First-principles data

Crystal  Symmetry  Case  Functional  Computed direct band gap [eV]  measured
Cs<sub>3</sub>Sb<sub>2</sub>Br<sub>9</sub>  P-3m1  at the r2SCAN+rVV10 geometry  CAM-B3LYP  4.78  band gap = 2.36 eV (trigonal)
half-Heusler YNiSb  -  -  HSE06+D3  1.61  -